With DFT (r2SCAN), we obtain for a Zn atom (neighbours O at 1.85, 1.93, 2.00 and 2.11 Å; nearest metal Ga at 2.74 Å; 2.32 Å from the defect) at interstitial H (charge +1; as a hydroxyl; nearest metals Zn at 2.3 Å, In at 2.5 Å, In at 2.6 Å, Ga at 2.8 Å and Zn at 3.0 Å) in InGaZnO$_{4}$ (amorphous) (remark: not checked against measurements; a learned potential made the glass; without the cell's charged background, about 0.2 eV higher per unit of positive charge; with the core hole its sign may differ) a Zn 1s binding energy shift without final-state effects, relative to the Zn average in the defect-free film of 0.19 eV and a Zn 1s binding energy shift without final-state effects, relative to the same atom in the absence of the defect of 0.47 eV.